the aqueous cleavage of the Ga-N bond of Ga(OH)2(H2O)-NHGa(OH)2(H2O) (a cluster model of GaN) by HF2⁻, 3 further explicit waters, etchant at 1 mol/L, a path on which the metal first binds the new group
functional: PBE0-D3(BJ)/SMD//B3LYP-D4
remark: this method missed its lab check; the metal has fewer neighbors than in many solids, so may react far more easily than its film; the metal may hold too few waters; ωB97M-V's barriers on metals are below measured ones; forms with a further bridge, which can be much lower, were left out
ΔG‡ at 25 °C (maximum rise in G from the reactants or any prior minimum): 56.1 kJ/mol
common logarithm of the transition-state theory (TST) rate per bond per second in 1 molar etchant at 25 °C: 3.0

Si–Si bond rupture in aqueous medium with HF2⁻ as the etching species (silicon represented by the cluster SiH2(OH)–Si(OH)3), with 3 extra explicit water molecules and 1 M etchant, via an associative route other than the lowest route identified
functional: ωB97M-V/C-PCM//B3LYP-D4
remark: this method missed its lab check
ΔG‡ at 25 °C (maximum rise in G from the reactants or any prior minimum): 72.1 kJ/mol

aqueous cleavage of the P-O bond of [PH(O)2-OPH(O)2]²⁻ by water, extra explicit H2O: 3, medium: pure water, mechanism: direct with no adduct, not the lowest path found
functional: r2SCAN-D4/SMD//B3LYP-D4
remark: this method missed its lab check; continuum solvation is poor at so high a charge
ΔG‡ at 25 °C (maximum rise in G from the reactants or any prior minimum): 123.3 kJ/mol

aqueous cleavage of the Si-O bond of Si(CH2CH2CF3)(OH)2-OSiH3 (a cluster model of a low-k film or a silane's monolayer) by F⁻, with 3 extra explicit water molecules and 1 M etchant, via an associative route
functional: ωB97M-V/C-PCM//B3LYP-D4
remark: this method missed its lab check
ΔG‡ at 25 °C (maximum rise in G from the reactants or any prior minimum): 59.6 kJ/mol
common logarithm of the transition-state theory (TST) rate per bond per second in 1 molar etchant at 25 °C: 2.3